{"formula": "triclinic tantalum silver fluoride (Ta2AgF12)", "sg": "P-1", "xc": "HSE06+D3(BJ)", "calculated band gap [eV]": 0.0}